Simulation summary

When a Ga atom (with a share of the trapped electrons; neighbours O at 1.87, 1.90 and 1.92 Å; nearest metal Zn at 2.51 Å; 1.81 Å from the defect) at an O vacancy (charge 0; the missing O was bonded to 1 In, 1 Ga and 1 Zn; nearest metals Zn at 1.6 Å, Ga at 1.8 Å, In at 2.5 Å, Zn at 2.6 Å and In at 3.1 Å) in a-InGaZnO4 (low density, 5.24 g/cc) is calculated with LAK ΔSCF on r²SCAN geometries (remark: not checked against measurements; a learned potential made the glass), the Ga 2p XPS binding energy shift vs. the mean over Ga atoms in the defect-free film is -0.53 eV.